Simulation summary

According to PBEsol, the (100) facet of InB2P3 in No. 44 (3.4 Å film) has a mean nearest-neighbour distance of 1.986 Å, a z_max − z_min of the slab's atomic positions of 1.935 Å and a minimum interatomic distance of 1.890 Å.
At the r2SCAN+rVV10 level, a sheet of BiSb5Se3Te6 in No. 8 (1 layer) shows an E_vac − E_CBM of 4.32 eV.
According to PBE, the (010) facet of ordered Sn0.5Si0.5O2 in No. 65 (12.9 Å film) has an ionization potential of 7.22 eV.
According to HSE06@PBE, the (010) facet of AlBN2 in No. 26 (5.0 Å film) has a theoretical minimum direct band gap of 3.172 eV.
According to r²SCAN, neutral O_i in barium iridium oxide (Ba2IrO4) in No. 139 (35-atom cell, from the pure elements) has an energy of formation of 1.33 eV.
At the PBEsol level, ordered K0.5Na0.5Au2 in No. 186 shows a theoretical Eg of 0.00 eV.
According to MACE-MPA-0 (machine-learned potential), Nb8FeCoSi2 in P422 has an atomic volume of 16.2 Å3/atom.
At the HSE06 level, γ-P3N5 in No. 44 shows a theoretical minimum direct band gap of 4.855 eV.